Computed values

[r2SCAN+rVV10 with HSE06 band edges] α-CdP2(100)/orthorhombic GeF2(100) heterostructure: valence band offset Ev(CdP2) − Ev(GeF2) = 1.65 eV, conduction band offset Ec(CdP2) − Ec(GeF2) = -1.38 eV
[r2SCAN+rVV10] monolayer TiS3 on VSe2: work of adhesion W_adh for rigid separation = 0.306 J/m2, vertical separation dz at the interface = 3.379 angstrom, WF of the contact = 5.189 eV, E_vac(with sheet) − E_vac(without sheet) = 0.012 eV
[dielectric-dependent hybrid r2SCAN] AlInAs2 in P-4m2: theoretical bandgap including spin-orbit coupling = 1.62 eV
[r2SCAN+rVV10] Fm-3m Ca(111) on C2/c Ta6S(001): shortest distance across the interface = 3.01 angstrom
[r2SCAN+rVV10] hexagonal Ru7B3(0001)/rhombohedral Bi2Se3(0001): shortest distance across the interface = 2.47 angstrom, interfacial dipole = -0.29 eV
[a dielectric-dependent hybrid with spin–orbit coupling] KNbO3/LaAlxSc1−xO3 (x = 0.25) heterostructure, pseudomorphic on KNbO3(001) (remark: this method failed a lab check: barrier for electrons): conduction band offset Ec(LaAl0.25Sc0.75O3) − Ec(KNbO3) = 3.287 eV
[r2SCAN+rVV10 with HSE06 band edges] δ-Ni2Si(100) deposited on orthorhombic BaSi2O5(100) (remark: this method failed a lab check: a barrier's change between two metals on one substrate): φBn = 2.65 eV, φBp = 4.03 eV
[r2SCAN+rVV10 with HSE06 band edges] cubic SiGe(110)/orthorhombic ScAlN2(110) [wurtzite (10-10)] heterostructure: valence band offset Ev(SiGe) − Ev(ScAlN2) = 2.21 eV, conduction band offset Ec(SiGe) − Ec(ScAlN2) = -0.99 eV
[r2SCAN+rVV10] F-43m ZnTe(100) on F-43m CuI(100), fit 2 (remark: not checked against measurements): valence band offset Ev(ZnTe) − Ev(CuI) = -0.84 eV, conduction band offset Ec(ZnTe) − Ec(CuI) = -0.79 eV
[r²SCAN] amorphous SiO2/largely crystalline HfO2 with a layer of Sc-Ge oxide containing 75% Sc and 25% Ge (remark: a learned potential made the glass): ΔVth = -0.050 V, extra thickness = 2.225 angstrom, (E − E_crystalline oxide) per cation = 0.247 eV
[r²SCAN] Mo3Si/Si(100) metal-semiconductor junction, with segregated As: interfacial energy σ = 1.37 J/m2
[r2SCAN with HSE06 band edges] Rh2Si/InAlP2(001) metal-semiconductor junction (remark: this method failed a lab check: a barrier's change between two contacts on one III–V crystal; this method failed a lab check: a barrier's change between two nitrides or other such compounds on Si or Ge): φBn = 1.35 eV, φBp = 0.88 eV
[r2SCAN+rVV10 with HSE06 band edges] cubic AuZn(110) deposited on tetragonal AgInSe2(101) (remark: this method failed a lab check: a barrier's change between two metals on one substrate): φBn = -0.07 eV, φBp = 0.96 eV
[r2SCAN+rVV10] tetragonal YSi2(001)/monoclinic Gd3BiO3(100) (remark: this method failed a lab check: work of separation): ideal work of separation (W_sep) = 1.42 J/m2
[HSE06 with spin–orbit coupling] GaAs/In0.1875Al0.75Ga0.0625As heterostructure, pseudomorphic on GaAs(001): conduction band offset Ec(In0.1875Al0.75Ga0.0625As) − Ec(GaAs) = 0.177 eV, valence band offset Ev(GaAs) − Ev(In0.1875Al0.75Ga0.0625As) = 0.359 eV, theoretical bandgap of GaAs = 1.304 eV, theoretical bandgap of In0.1875Al0.75Ga0.0625As = 1.840 eV
[r2SCAN with HSE06 band edges] SrVO3/InGaP2(110) metal-semiconductor junction (remark: this method failed its lab check): φBn = 0.44 eV, φBp = 1.29 eV